| Compound | Space group | Case | Method | Remark | Result |
|---|---|---|---|---|---|
| LuV2Fe10 | Immm | - | r2SCAN meta-GGA | - | shear modulus 77 GPa; Young's modulus 194 GPa |
| orthorhombic BaHfAl | Pnma | - | r2SCAN meta-GGA | - | density 6.28 g/cm³; energy above competing phases 467 meV/atom; cohesive energy 3.85 eV/atom; states at Fermi level 0.39 per eV per atom |
| monoclinic Bi$_{3}$O$_{4}$ | C2/c | - | r²SCAN+rVV10 | - | magnetic moment 0.0 μB per atom |
| orthorhombic Y$_{2}$Ni$_{2}$S$_{5}$ | Cmc2$_{1}$ | - | r2SCAN meta-GGA | - | density 4.67 g/cm³; energy above competing phases 86 meV/atom; cohesive energy 5.06 eV/atom |
| monoclinic NiAl$_{3}$SiN$_{5}$ | P2$_{1}$ | - | r2SCAN meta-GGA | - | density 3.85 g/cm³; energy above competing phases 57 meV/atom; cohesive energy 5.63 eV/atom |
| monoclinic Mg$_{4}$NiMn$_{3}$O$_{8}$ (021) surface | C2/m | - | r²SCAN+U | - | surface energy 1.7 J/m² |
| CoSn | R-3m | - | r2SCAN meta-GGA | - | density 7.29 g/cm³; energy above competing phases 185 meV/atom; cohesive energy 3.81 eV/atom; states at Fermi level 0.53 per eV per atom |
| orthorhombic MgZn$_{2}$O$_{3}$ | Cmc2$_{1}$ | - | r2SCAN meta-GGA | - | formation energy -2.0 eV per atom |
| orthorhombic CuNb$_{2}$O$_{6}$ | - | - | the RPA on the spins' coupling (on r²SCAN+U's orbitals) | too small to rank the orders | lead of parallel spins by the RPA -2 meV per magnetic atom |
| rhombohedral Hf$_{2}$PNS | R-3m | - | r²SCAN+rVV10 | - | formation energy -1.5 eV per atom |
| tetragonal AlSi$_{2}$Bi | I4/mmm | - | r²SCAN+rVV10 | - | volume 23 Å³ per atom |
| monoclinic Cu$_{3}$O$_{4}$ | P2$_{1}$ | - | r²SCAN+U | - | theoretical least direct gap 0.35 eV |
| tetragonal KCaBi | P4/nmm | - | r²SCAN+rVV10 | - | magnetic moment 0.0 μB per atom |
| rhombohedral TiVRu$_{4}$Ge$_{2}$ | R-3m | - | r2SCAN meta-GGA | - | magnetic moment 0.0 μB per atom |
| cubic Ba$_{2}$CuNbO$_{6}$ | Fm-3m | - | HSE06 hybrid DFT | - | theoretical least direct gap 2.13 eV; density 6.77 g/cm³; energy above competing phases 81 meV/atom |
| monoclinic Zn$_{2}$HfO$_{4}$ | Cc | - | r2SCAN meta-GGA | - | magnetic moment 0.0 μB per atom |
| triclinic ZnGeC | P-1 | - | r2SCAN meta-GGA | - | formation energy 0.1 eV per atom |
| B2 NiAl | Pm-3m | - | DFT (PBEsol) | - | magnetic moment 0.0 μB per atom |
| trigonal Al$_{2}$MoO$_{6}$ | P-31m | non-spin-polarized | r2SCAN meta-GGA | - | formation energy -2.7 eV per atom |
| monoclinic CuMgFeTiO$_{5}$ | P2$_{1}$ | - | r²SCAN+U | - | largest atomic moment 3.71 μB; magnetisation 0.00 T; lead of parallel spins over the best other order -253 meV per magnetic atom |
| orthorhombic Sr$_{2}$MgAlN$_{3}$ | P2$_{1}$2$_{1}$2$_{1}$ | - | r2SCAN meta-GGA | - | volume 15 Å³ per atom |
| triclinic InHfF$_{7}$ | P-1 | - | the learned potential PET-MAD, at its own relaxed structure and not DFT's | - | volume in a learned potential, at its own relaxed structure 13.49 Å³ per atom; formation energy in a learned potential, at its own relaxed structures -3.507 eV per atom; energy above rivals in a learned potential, at its own relaxed structures 16 meV per atom |
| trigonal Ca$_{9}$C$_{2}$Sb$_{2}$Te | P-3m1 | - | r2SCAN meta-GGA | - | bulk modulus 41 GPa |
| CaCl2F8 | I422 | - | r2SCAN meta-GGA | - | magnetic moment 0.0 μB per atom |
| rhombohedral KMoO$_{2}$ | R-3m | start: HSE06 | spin-polarised G₀W₀@HSE06 | - | margin from the conduction edge up to the lowest empty d level by G0W0 from HSE06 0.00 eV |
| monoclinic Bi$_{2}$FeO$_{5}$ | P2$_{1}$ | - | r²SCAN+U | - | magnetic moment 0.0 μB per atom |
| monoclinic CaC$_{2}$ | C2/m | - | r2SCAN meta-GGA | - | electronic permittivity by r2SCAN 7.53 |
| hexagonal Sc$_{3}$InN$_{4}$ | P6$_{3}$/mmc | - | r2SCAN meta-GGA | - | theoretical band gap 0.9 eV |
| tetragonal Co$_{3}$Ni$_{4}$Pt (100) surface | P4/mmm | - | DFT-LDA | - | work function 5.2 eV |
| hexagonal Hf$_{12}$CrSn$_{5}$C$_{6}$ | P-62m | - | r2SCAN meta-GGA | - | largest atomic moment 3.85 μB; magnetisation 0.00 T; size of the spin polarisation at Fermi level 0.00 %; lead of parallel spins over the best other order -22 meV per magnetic atom |
| monoclinic MgVBe$_{2}$ | P2$_{1}$/m | - | r2SCAN meta-GGA | - | volume 13 Å³ per atom |
| Ta3Nb6Mo | P21/m | - | PBEsol+DMFT at 600 K with a fixed double counting, paramagnetic | - | paramagnet's gap by DMFT 0.0 eV; mass enhancement by DMFT 1.06; electronic heat capacity coefficient γ by DMFT, per formula unit 31.7 mJ/(mol K²); largest instantaneous local moment along one axis by DMFT 1.74 μB; paramagnet's largest lasting local moment along one axis by DMFT 0.13 μB |